## Cs2PtC2 (space group P-3m1), (11-20) surface, 5.6 Å film
DFT-PBEsol results
valence band maximum below the vacuum level: 1.31 eV

## CaSnO2 (space group P4mm)
DFT-PBEsol results
single-crystal elastic constant C44: 2.72 GPa